Task: estimate the DFT (r2SCAN) result for Pb7STe6 in C2/m (+0.5% isotropic strain within the (001) plane).
Answer: theoretical E_g^dir 0.956 eV

Task: estimate the mTASK result for BeCdHgS3 in P3m1.
Answer: hole effective mass (harmonic mean over directions) 0.558 m₀

Q: What does mBJ give for rhombohedral Al4C3 in R-3m (+2.4% shear strain between [1-100] and [11-20])?
A: The hole effective mass (harmonic mean over directions) is 0.770 m₀.

Q: What does DFT (PBEsol) give for Pd3Mn7 in C2/m (remark: doubtful)?
A: The D(E) averaged from about 0.2 eV below to about 0.2 eV above E_F is 1.134 states/eV per atom, the spin polarization around the Fermi energy is 1.88 % and the max. atomic spin moment m_s is 3.024 μB.

Task: estimate the DFT (PBEsol) result for Zr3Nb5Si8 in Pm.
Answer: D(E) averaged from about 0.4 eV below to about 0.4 eV above E_F 0.493 states/eV per atom

Q: What does DFT (PBEsol) give for FeCuGa2 in P4/mmm (+1.2% uniaxial strain along [001])?
A: The orbital magnetic moment μ_L of the most magnetic species is 0.074 μB, the E_strain is 0.194 meV per atom and the applied uniaxial stress (σ > 0 for tension) is 0.740 GPa.

Q: What does PET-OMat-S (machine-learned potential) give for Sc2HfAs3 in I4/mmm?
A: The lowest zone-center optical phonon frequency (negative if imaginary) is 74.43 1/cm.

Q: What does hybrid DFT (HSE06) give for RuPd3Pt2Si3 in Amm2?
A: The bulk modulus K is 209 GPa.

Task: estimate the PBEsol+DMFT result for Fe6PtNi in Fm-3m (+2.25% isotropic strain within the (110) plane).
Answer: largest long-lived d-shell local moment in the paramagnetic state 1.854 μB, highest instantaneous on-site magnetic moment of the d electrons 2.420 μB and quasiparticle mass enhancement 4.216

Q: What does TASK give for ScGaB2O6 in R-3?
A: The hole effective mass (harmonic mean over directions) is 2.062 m₀.

Task: estimate the HSE06+D3 result for monochlorogermane (GeH3Cl) in Cmc2_1.
Answer: theoretical energy gap 6.15 eV

Task: estimate the PET-MAD-S 1.6 (machine-learned potential) result for TaIr3Mg2 in P4/mmm (at p = 5 GPa).
Answer: c44 109.6 GPa and Poisson's ratio (Voigt–Reuss–Hill average) 0.371

Task: estimate the DFT (r2SCAN) result for Mo2RhAl in P4/mmm.
Answer: bulk modulus K 230 GPa

Q: What does PET-MAD-S 1.6 (machine-learned potential) give for WCo3Si5 in I-4m2 (+1.6% biaxial strain in the (001) plane, other dimensions held)?
A: The E_strain is 7.984 meV per atom and the direction-averaged in-plane stress σ_ip (positive for tension) is 5.846 GPa.

Task: estimate the GW (G0W0@r²SCAN) result for MgCdZn4O6 in P3 (-1.5% isotropic strain within the (0001) plane).
Answer: theoretical energy gap 2.51 eV

Task: estimate the BEEF-vdW result for WCu8 in I4/mmm.
Answer: theoretical energy gap 0.00 eV

Q: What does DFT (r2SCAN) give for Hf4TiW in Amm2?
A: The lattice parameter a is 3.350 Å, the b is 4.834 Å, the length of lattice vector c is 15.10 Å, the theoretical density is 12.84 g cm⁻³ and the avg. NN distance r_NN is 2.860 Å.

Task: estimate the hybrid DFT (HSE06) result for Cs6TeSO8F2 in F-43m (+1.5% isotropic strain within the (111) plane).
Answer: theoretical energy gap 4.12 eV

Q: What does DFT (PBEsol) give for Zr8MnNi in C2/m (+1.5% [010] uniaxial strain)?
A: The D(E) averaged from about 0.2 eV below to about 0.2 eV above E_F is 1.241 states/eV per atom, the E_strain is 1.762 meV per atom and the applied uniaxial stress (σ > 0 for tension) is 1.901 GPa.

Q: What does HSE06+BSE give for lanthanum zirconium oxide (La2Zr2O7) in Fd-3m (+1.2% isotropic strain within the (111) plane) (remark: doubtful)?
A: The ground-state direct-exciton binding energy is 0.460 eV and the RI at 589 nm (incl. excitons) is 2.143.

Task: estimate the PET-OMat-S (machine-learned potential) result for Ru4FeAl3 in P4/mmm (-0.75% [001] uniaxial strain).
Answer: E_strain 0.451 meV per atom and applied uniaxial stress (σ > 0 for tension) -1.436 GPa

Task: estimate the r²SCAN+SOC result for Hf2In2C in R-3m (+1.5% isotropic strain within the (0001) plane).
Answer: theoretical energy gap 0.00 eV

Task: estimate the hybrid DFT (HSE06) result for Cs2GeBr3Cl2I in Cm (remark: doubtful: it includes the strain energy of another functional's geometry).
Answer: ΔH_f -1.28 eV atom⁻¹

Q: What does hybrid DFT (HSE06) give for V3WSi2C6 in P3m1?
A: The theoretical energy gap is 0.00 eV.